First-principles data

| crystal | space group | system | functional | remark | calculated electronic band gap [eV] |
|---|---|---|---|---|---|
| ScTiCo4 | F-43m | in the unit cell of ScZrCo4 | r²SCAN | doubtful | 0.0 |
| Sb4STe5 | Pm | uniaxial strain ∥ [001]: +3% | r²SCAN+D4 | - | 0.3 |